Computed values

With transition-state theory on ωB97M-V//r2SCAN+rVV10, we obtain for tetrakis(dimethylamido)hafnium adsorbed on a full inhibitor layer of butyl(dimethylamino)dimethylsilane (bound by SiMe2(nBu)(NMe2) + H* → SiC6H15* + C2H7N; 2.1 per nm²) on amorphous SiO$_{2}$ with 4.1 OH/nm² (1.45 nm² periodic slab model) (remark: not checked against measurements; one patch of a glass that a learned potential made; the slab has a lower form; with estimated vibrations) a Arrhenius activation energy of molecular desorption (250 °C) of 0.81 eV, a log10 of the rate constant of molecular desorption in s⁻¹ (150 °C) of 9.5, a log10 of the rate constant of molecular desorption in s⁻¹ (250 °C) of 11.3 and a log10 of the rate constant of molecular desorption in s⁻¹ (350 °C) of 12.6.
Calculations on Pca2₁ HfO$_{2}$ with 6.25% Ca on cation sites, compensated by vacancies on 3.12% of O sites (biaxially strained (-2%) (111) film, one Hf$_{30}$Ca$_{2}$O$_{62}$ special quasi-random supercell, monodomain state, direction 1 the long axis and direction 3 the polar axis, with P measured from fluorite) with DFT-r2SCAN (remark: not checked against measurements) yield an elastic constant C11 of 398 GPa, an elastic constant C22 of 389 GPa, an elastic constant C33 of 392 GPa, an elastic constant C23 of 134 GPa, an elastic constant C13 of 132 GPa and an elastic constant C12 of 164 GPa.
With ωB97M-V//ωB97X-D3(BJ), we obtain for the gas-phase dissociative ionization e⁻ + Co(OH) → Co⁺ + OH + 2 e⁻ (remark: not checked against measurements; spin-contaminated) a thermochemical threshold energy at 0 K of 11.01 eV.
Calculations on randomly placed Zr atoms on Al sites in Al3Zr in I4/mmm (D023 structure, 5.8 per 100 lattice sites, or 8% of the Al sites) with DFT-PBEsol yield a density of states at the Fermi level of 0.39 states/(eV atom).
With rev-vdW-DF2, we obtain for acac-covered Ru(10$\bar{1}$1) (0.93 nm² cell, acac: acetylacetonate) (remark: at best metastable in rev-vdW-DF2; a forced packing, past saturation) a work function (5.4 per nm²) of 4.82 eV and a mean Bader charge per adsorbate (5.4 per nm²) of -0.61 e.
Calculations on substitutional palladium on the silicon site in zinc-blende SiGe (alloy with ordered site occupancy, spin-only moment 0 μ_B at charge state 0, 1 μ_B at charge state -1) with HISS (remark: the same atoms are lower as another defect; the spin is unsure; such values missed their lab check) yield a vertical emission energy if radiative (electron capture at charge 0) of 0.34 eV, a vertical photoionization energy (electron release from charge -1) of 0.68 eV, a vertical emission energy if radiative (hole capture at charge -1) of 0.67 eV and a vertical photoionization energy (hole release from charge 0) of 1.01 eV.
Calculations on the reaction SiH3Cl(g) → SiH3* + Cl* (dissociative adsorption) at two neighbouring top atoms (bare Si and bare Si) on otherwise H-covered (0001) surface of 4H-SiC (0.98 nm² simulation cell) with HSE06-D3(BJ)//r2SCAN+rVV10 (remark: r2SCAN+rVV10 missed its lab check on barriers; a spin crossing wasn't calculated; its electronic state is in doubt) yield an activation barrier (from the adsorbed state) of 0.21 eV, a transition-state energy (relative to the separated reactants) of -0.19 eV, a reverse barrier of 3.40 eV and an overall barrier (largest rise from any state to a later one) of 0.21 eV.
Calculations on the reaction [C4H10O3P]H* + Hf(NEtMe)4 → [C4H10O3P]Hf(NEtMe)3* + HNEtMe (Hf(NEtMe)4 = tetrakis(ethylmethylamido)hafnium) at a full inhibitor layer of butylphosphonic acid (bound by BuPO3H2 + OH* → PC4H10O3* + H2O; 3.3 per nm²) on amorphous HfO$_{2}$ with 6.7 OH/nm² (1.19 nm² periodic slab model) with r2SCAN+rVV10 (remark: not checked against measurements; one patch of a glass that a learned potential made) yield a reaction energy (from the separated reactants to the adsorbed products) of -1.43 eV and a reaction energy (from the separated reactants to the separated products) of -0.88 eV.
Calculations on the Y adatom defect in free-standing monolayer MoS$_{2}$ (2H phase) with rev-vdW-DF2 (remark: the same atoms are lower as another defect; not checked against measurements) yield a formation energy when neutral (from hcp Y) of 1.66 eV.
With harmonic transition-state theory on r2SCAN+rVV10//rev-vdW-DF2, we obtain for Ta(C$_{2}$H$_{5}$)Br$_{4}$* → TaBr$_{4}$* + C$_{2}$H$_{5}$* on Al-terminated Al$_{3}$Ta(110) (remark: the same calculation in rev-vdW-DF2 missed its lab check on barriers; the barrier may be too low, as DFT didn't follow the whole path) a log10 of the forward rate constant in s⁻¹ (200 °C) of 8.1, a log10 of the forward rate constant in s⁻¹ (300 °C) of 8.9, a log10 of the forward rate constant in s⁻¹ (400 °C) of 9.5 and a log10 of the backward rate constant in s⁻¹ (300 °C, per site at unit coverages) of 0.6.
Calculations on off-center substitutional Cl at the Mo site in tetragonal MoSi$_{2}$ in I4/mmm with DFT-r2SCAN yield a relaxation volume (225-site supercell) of 9.8 Å³, a distance from the defect atom to the nearest Si atom of 2.08 Å, a displacement of the Cl defect atom from the center of its site of 0.90 Å and a Bader charge of the Cl defect atom of -1.05 e.
Calculations on an interstitial O atom at the Σ11 (113)[1$\bar{1}$0] symmetric tilt boundary of fluorite-structured NiSi$_{2}$ (1 solute atom per 0.72 nm²) with DFT-r2SCAN (remark: not checked against measurements) yield a segregation energy from an interstitial site in bulk NiSi2 (negative if bound) (most stable site) of -1.76 eV.